r²SCAN+rVV10 run on Zn monomer at an A step (square microfacet) on Al(111) finished: nearest-neighbor Al distance at the step foot = 2.59 Å, Hirshfeld local magnetic moment magnitude at the bottom of the step = 0.00 μ_B